Simulation summary

YNiAl₄Ge₂ (No. 166)
functional: SevenNet-0 (machine-learned potential)
Voigt–Reuss–Hill shear modulus: 25.48 GPa
E_VRH: 69.54 GPa
single-crystal elastic constant C11: 125.2 GPa
single-crystal elastic constant C12: 66.65 GPa
single-crystal elastic constant C13: 69.37 GPa
single-crystal elastic constant C33: 111.4 GPa